Computed values

compound	symmetry	case	theory	shear modulus [GPa]	Young's modulus [GPa]
Ag2Pb3Se4	R-3m	-	r2SCAN+rVV10	23	62
tetragonal BaMg<sub>2</sub>Ag<sub>2</sub>	I4/mmm	-	PBE	13	35
Au3In	Pm-3m	-	r2SCAN	14	40
tetragonal La<sub>2</sub>FeOsN<sub>5</sub>	P4/mmm	-	r2SCAN	89	236
cubic BaSrTi<sub>2</sub>O<sub>6</sub>	Fm-3m	-	r2SCAN	121	297
oP10-CrB<sub>4</sub>	-	-	r2SCAN	280.6	632
tetragonal NiPtZn<sub>2</sub>	P4/mmm	-	r2SCAN	66	175
hexagonal NaTlTe<sub>2</sub>	P6<sub>3</sub>/mmc	-	r2SCAN+rVV10	7	18.8
NbIrSi	Pnma	-	r2SCAN	133.6	343
tetragonal PmRu<sub>2</sub>P<sub>2</sub>	I4/mmm	-	r2SCAN	95.7	234
tetragonal BaTe<sub>2</sub>	I4/mcm	-	r2SCAN+rVV10	18	46
Tb2CH2	P-3m1	-	PBE	64	156
cubic Ba<sub>2</sub>CeMoO<sub>6</sub>	Fm-3m	-	r2SCAN	63	165
rhombohedral BaPdF<sub>6</sub>	R-3m	-	r2SCAN+rVV10	27	72
orthorhombic BaTa<sub>2</sub>Se<sub>4</sub>	Pmm2	spin-restricted	r2SCAN	34	87
MgPdCuIn	F-43m	-	r2SCAN	37	99